{"formula": "Li2Ti2CoIrSi2", "sg": "P-4m2", "xc": "r2SCAN meta-GGA", "energy separation ΔE to the next valence band [eV]": 0.07}
{"formula": "C₁₉H₁₄N₂O₄", "sg": "P-1", "xc": "r2SCAN+rVV10", "energy separation ΔE to the next valence band [eV]": 0.00}